When an O atom (bonded to 2 Ga and 2 Zn; 2.48 Å from the defect) at interstitial H (charge -1; as H on metal; nearest metals In at 2.1 Å, In at 2.1 Å, Zn at 2.7 Å, Ga at 2.7 Å and In at 2.7 Å) in amorphous InGaZnO4 is calculated with HSE06 on r2SCAN geometries (remark: such values missed their lab check; a learned potential made the glass; usually not the lowest form at this charge), the ¹⁷O quadrupolar coupling constant C_Q is -3.49 MHz.